cadmium beryllium telluride (Cd$_4$BeTe$_5$) (I$\bar{4}$, no. 82)
functional: r2SCAN meta-GGA
shear modulus: 18 GPa
Young's modulus: 46 GPa

ordered Ga$_{0.5}$Al$_{0.5}$Sb (I$\bar{4}$2d, no. 122)
functional: r2SCAN meta-GGA
shear modulus: 34 GPa
Young's modulus: 84 GPa

Ge1 In2 S1 (I$\bar{4}$2d, no. 122)
functional: r2SCAN meta-GGA
shear modulus: 23 GPa
Young's modulus: 60 GPa

Sr-Ca-Ir compound SrCa$_2$Ir (Pnma, no. 62)
functional: r2SCAN meta-GGA
shear modulus: 17 GPa
Young's modulus: 44 GPa

Fe-Ni compound Fe$_3$Ni$_2$ (R$\bar{3}$m, no. 166)
functional: r2SCAN meta-GGA
shear modulus: 60 GPa
Young's modulus: 163 GPa
measured: Fe0.60Ni0.40 (alloy, Fm-3m): shear modulus 72 GPa (paramagnetic-state modulus)

Bi1 Cl1 O2 Zn1 (P2$_1$/m, no. 11)
functional: r2SCAN+rVV10
shear modulus: 22 GPa
Young's modulus: 57 GPa

bismuth palladium selenide (BiPdSe) (P2$_1$3, no. 198)
functional: r2SCAN+rVV10
shear modulus: 32 GPa
Young's modulus: 87 GPa

Y-Mn-Co compound Y$_2$MnCo$_2$ (Immm, no. 71)
functional: r2SCAN meta-GGA
shear modulus: 33 GPa
Young's modulus: 87 GPa

α-Bi(SeO$_3$)Cl
functional: r2SCAN+rVV10
shear modulus: 21 GPa
Young's modulus: 50 GPa

potassium lead selenide (K$_6$PbSe$_4$) (P6$_3$mc, no. 186)
functional: r2SCAN+rVV10
shear modulus: 5 GPa
Young's modulus: 12 GPa

rock-salt TlI
functional: r2SCAN+rVV10
shear modulus: 7 GPa
Young's modulus: 18 GPa

As1 F1 Sr1 Zn1 (P4/nmm, no. 129)
functional: r2SCAN+rVV10
shear modulus: 37 GPa
Young's modulus: 92 GPa